First-principles data

r²SCAN gives tetragonal HgPdAu₆ (I4/mmm, #139) a mass density of 17.62 g/cm³, an average nearest-neighbor distance of 2.899 Å, an a of 4.099 Å, a c of 16.70 Å and an average nearest-neighbor distance at the 12-coordinate Hg site of 2.917 Å.
r²SCAN gives rhombohedral Ca₄SeTe₃ (R3m, #160) a mass density of 3.083 g/cm³, an average nearest-neighbor distance of 2.974 Å, an a of 4.895 Å, a c of 48.44 Å and an average nearest-neighbor distance at the 4-coordinate Ca site of 3.010 Å.
r²SCAN gives LaAgAuSi2 (F222) a mass density of 8.469 g/cm³, an average nearest-neighbor distance of 2.634 Å, an average distance from Ag to its 4 nearest neighbors of 2.600 Å and an average distance from Au to its 4 nearest neighbors of 2.600 Å.
r²SCAN predicts that orthorhombic TiCu₂Ir (Pmm2, #25) has a mass density of 11.37 g/cm³, an average nearest-neighbor distance of 2.554 Å, an a of 2.867 Å, a unit-cell parameter b of 3.499 Å, a c of 5.349 Å and an average nearest-neighbor distance at the 13-coordinate Ir site of 2.749 Å.
r²SCAN predicts that HgBe4S2Te3 (R3m) has a mass density of 5.304 g/cm³, an average nearest-neighbor distance of 2.295 Å, an a of 3.893 Å, a c of 48.91 Å and an average nearest-neighbor distance at the 4-coordinate Be site of 2.342 Å.
r²SCAN gives tetragonal Al₄NAs₂Bi (I4̄, #82) a mass density of 4.835 g/cm³, an average nearest-neighbor distance of 2.183 Å, an a of 5.521 Å, a c of 10.83 Å and an average nearest-neighbor distance at the 4-coordinate Bi site of 2.640 Å.
r²SCAN gives trigonal IrRuCu₂Al₄ (P3m1, #156) a mass density of 7.616 g/cm³, an average nearest-neighbor distance of 2.503 Å, an a of 4.133 Å, a c of 7.787 Å and an average nearest-neighbor distance at the 11-coordinate Ru site of 2.648 Å.
r2SCAN+D3(BJ) gives Bi3SbSe6 (Pm) a mass density of 7.096 g/cm³, an average nearest-neighbor distance of 2.839 Å, an a of 7.136 Å, a unit-cell parameter b of 4.111 Å, a c of 10.04 Å and a cell angle beta (conventional cell) of 103.7 degrees.
r²SCAN gives trigonal Cd₂MgSTe₂ (P3m1, #156) a mass density of 4.749 g/cm³, an average nearest-neighbor distance of 2.673 Å, an a of 4.451 Å, a c of 10.93 Å and an average nearest-neighbor distance at the 4-coordinate Mg site of 2.765 Å.
r²SCAN gives tetragonal Zr₄Mo (I4/m, #87) a mass density of 7.105 g/cm³, an average nearest-neighbor distance of 2.847 Å, an a of 7.937 Å, a c of 3.420 Å and an average nearest-neighbor distance at the 14-coordinate Zr site of 3.263 Å.
r²SCAN predicts that orthorhombic Hg₄MgS₄Te (Imm2, #44) has a mass density of 6.655 g/cm³, an average nearest-neighbor distance of 2.569 Å, an a of 4.273 Å, a unit-cell parameter b of 4.275 Å, a c of 29.57 Å and an average nearest-neighbor distance at the 4-coordinate Mg site of 2.472 Å.
r²SCAN gives L12 Pt₃Ga (Pm3̄m, #221) a mass density of 18.23 g/cm³, an average nearest-neighbor distance of 2.763 Å, an a of 3.908 Å and an average nearest-neighbor distance at the 12-coordinate Ga site of 2.763 Å. In the lab, it shows a = 3.893 Å (L1_2).
r²SCAN gives Y2VPO8 (I-4m2) a mass density of 4.234 g/cm³, an average nearest-neighbor distance of 1.739 Å, an a of 7.026 Å, a c of 6.161 Å, an average distance from P to its 4 nearest neighbors of 1.545 Å and an average distance from V to its 4 nearest neighbors of 1.705 Å.
r²SCAN gives cubic ZnGe₂ (Fm3̄m, #225) a mass density of 6.092 g/cm³, an average nearest-neighbor distance of 2.652 Å, an a of 6.124 Å and an average nearest-neighbor distance at the 4-coordinate Ge site of 2.652 Å.
r²SCAN gives CaSrGe (F-43m) a mass density of 3.252 g/cm³, an average nearest-neighbor distance of 3.215 Å, an a of 7.424 Å and an average nearest-neighbor distance at the 4-coordinate Sr site of 3.215 Å.
r²SCAN gives trigonal BaLuO₆Br (P312, #149) a mass density of 5.745 g/cm³, an average nearest-neighbor distance of 1.942 Å, an a of 5.422 Å, a c of 5.542 Å and an average nearest-neighbor distance at the 6-coordinate Br site of 1.798 Å.